ordered Sc$_{0.125}$Al$_{0.875}$N (Cm) by the study of doping limits (r2SCAN, against HSE06's band edges) → n-type doping limit below the conduction-band bottom -0.08 eV, p-type doping limit above the valence-band top 0.69 eV
RbCuPdS$_5$ (P2$_1$/m) by the study of doping limits (r2SCAN+rVV10, against HSE06's band edges) → n-type doping limit below the conduction-band bottom 0.74 eV, p-type doping limit above the valence-band top 0.01 eV
CdZn2Se3 (Cc) by the study of doping limits (r2SCAN+rVV10, against HSE06's band edges) → n-type doping limit below the conduction-band bottom -0.30 eV, p-type doping limit above the valence-band top -0.37 eV
In$_2$O(PO$_4$) (P$\bar{1}$) by the study of doping limits (r2SCAN, against HSE06's band edges) → n-type doping limit below the conduction-band bottom -0.09 eV, p-type doping limit above the valence-band top 1.09 eV
Li3PS4 (Pmn21) by the study of doping limits (r2SCAN, against HSE06's band edges) → n-type doping limit below the conduction-band bottom 1.254 eV, p-type doping limit above the valence-band top 0.68 eV
SnGeO4 (Cmmm) by the study of doping limits (r2SCAN, against HSE06's band edges) → n-type doping limit below the conduction-band bottom -1.84 eV, p-type doping limit above the valence-band top 0.90 eV
Ag$_2$CuAsS$_4$ (I$\bar{4}$) by the study of doping limits (r2SCAN, against HSE06's band edges) → n-type doping limit below the conduction-band bottom 0.524 eV, p-type doping limit above the valence-band top -0.14 eV
LiCaBi (Pnma) by the study of doping limits (r2SCAN, against HSE06's band edges) → n-type doping limit below the conduction-band bottom -0.238 eV, p-type doping limit above the valence-band top -1.04 eV
CuAuInAlTe$_4$ (I$\bar{4}$) by the study of doping limits (r2SCAN, against HSE06's band edges) → n-type doping limit below the conduction-band bottom 0.59 eV, p-type doping limit above the valence-band top -0.10 eV
AgCuIn$_2$Se$_4$ (I$\bar{4}$) by the study of doping limits (r2SCAN+rVV10, against HSE06's band edges) → n-type doping limit below the conduction-band bottom -0.03 eV, p-type doping limit above the valence-band top -0.03 eV, lower doping limit -0.03 eV
ordered ZnTe$_{0.25}$Se$_{0.75}$ (R3m) by the study of doping limits (r2SCAN+rVV10, against HSE06's band edges) → n-type doping limit below the conduction-band bottom -0.089 eV, p-type doping limit above the valence-band top -0.85 eV
Y$_2$Mo$_4$O$_{15}$ (P2$_1$/c) by the study of doping limits (r2SCAN, against HSE06's band edges) → n-type doping limit below the conduction-band bottom 0.45 eV, p-type doping limit above the valence-band top 1.96 eV
CuHg2BS4 (I-4) by the study of doping limits (r2SCAN+rVV10, against HSE06's band edges) → n-type doping limit below the conduction-band bottom 0.43 eV, p-type doping limit above the valence-band top 0.06 eV
Ag$_2$GaBO$_4$ (I$\bar{4}$) by the study of doping limits (r2SCAN, against HSE06's band edges) → n-type doping limit below the conduction-band bottom 0.56 eV, p-type doping limit above the valence-band top 0.04 eV
BaSnS$_3$ (Pnma) by the study of doping limits (r2SCAN, against HSE06's band edges) → n-type doping limit below the conduction-band bottom -0.22 eV, p-type doping limit above the valence-band top 0.38 eV
Li$_3$SbS$_4$ (Pmn2$_1$) by the study of doping limits (r2SCAN, against HSE06's band edges) → n-type doping limit below the conduction-band bottom 0.349 eV, p-type doping limit above the valence-band top 1.06 eV
AgCd2AlTe4 (I-42m) by the study of doping limits (r2SCAN, against HSE06's band edges) → n-type doping limit below the conduction-band bottom 0.482 eV, p-type doping limit above the valence-band top 0.34 eV
clinopyroxene MgGeO$_3$ by the study of doping limits (r2SCAN, against HSE06's band edges) → n-type doping limit below the conduction-band bottom -0.20 eV, p-type doping limit above the valence-band top 1.37 eV
pyrochlore Sm$_2$Sn$_2$O$_7$ by the study of doping limits (r2SCAN, against HSE06's band edges) → n-type doping limit below the conduction-band bottom 0.14 eV, p-type doping limit above the valence-band top 1.00 eV
SrGa$_2$S$_4$ (Cccm) by the study of doping limits (r2SCAN, against HSE06's band edges) → n-type doping limit below the conduction-band bottom 0.55 eV, p-type doping limit above the valence-band top 0.45 eV
Cd4TeS3 (R3m) by the study of doping limits (r2SCAN, against HSE06's band edges) → n-type doping limit below the conduction-band bottom -0.63 eV, p-type doping limit above the valence-band top -0.69 eV, higher doping limit -0.63 eV
Bi$_2$SnTe$_4$ (R$\bar{3}$m) by the study of doping limits (r2SCAN+rVV10, against HSE06's band edges) → n-type doping limit below the conduction-band bottom 0.31 eV, p-type doping limit above the valence-band top 0.07 eV
PbTi$_2$O$_6$ (C2/m) by the study of doping limits (r2SCAN, against HSE06's band edges) → n-type doping limit below the conduction-band bottom -0.50 eV, p-type doping limit above the valence-band top 1.30 eV
Cu$_2$SiS$_3$ (Cmc2$_1$) by the study of doping limits (r2SCAN+rVV10, against HSE06's band edges) → n-type doping limit below the conduction-band bottom 1.15 eV, p-type doping limit above the valence-band top -0.44 eV, lower doping limit -0.44 eV
La$_3$Cu$_3$Sb$_4$ (I$\bar{4}$3d) by the study of doping limits (r2SCAN, against HSE06's band edges) → n-type doping limit below the conduction-band bottom 0.059 eV, p-type doping limit above the valence-band top -0.56 eV
MgSnN$_2$ (Pna2$_1$) by the study of doping limits (r2SCAN+rVV10, against HSE06's band edges) → n-type doping limit below the conduction-band bottom -0.54 eV, p-type doping limit above the valence-band top 1.18 eV
Ag3VO4 (C2/c) by the study of doping limits (r2SCAN, against HSE06's band edges) → n-type doping limit below the conduction-band bottom 0.65 eV
Na2PtSe2 (Cmc21) by the study of doping limits (r2SCAN, against HSE06's band edges) → n-type doping limit below the conduction-band bottom 0.26 eV
In$_3$AsSe$_3$ (Cm) by the study of doping limits (r2SCAN+rVV10, against HSE06's band edges) → n-type doping limit below the conduction-band bottom -0.269 eV
MgAs$_2$O$_6$ (P$\bar{3}$1m) by the study of doping limits (r2SCAN, against HSE06's band edges) → n-type doping limit below the conduction-band bottom 0.72 eV, p-type doping limit above the valence-band top 1.20 eV, lower doping limit 0.72 eV
trigonal LiNbO$_3$ by the study of doping limits (r2SCAN, against HSE06's band edges) → n-type doping limit below the conduction-band bottom 0.48 eV, p-type doping limit above the valence-band top 2.12 eV
InGaTe3 (Cc) by the study of doping limits (r2SCAN, against HSE06's band edges) → n-type doping limit below the conduction-band bottom 0.13 eV, p-type doping limit above the valence-band top -0.07 eV